Task: estimate the harmonic transition-state theory on r2SCAN+rVV10//rev-vdW-DF2 result for N₂H₄* → NH₂NH* + H* on Mo(110) precovered with 2.7 CH₂CHCH₂/nm² (1.12 nm² cell) (remark: the same calculation in rev-vdW-DF2 missed its lab check on clean surfaces' barriers; any barrier to entering the layer is left out).
Answer: log₁₀ of the reaction probability per gas-surface collision at 300 °C, without blocking by the layer 0.0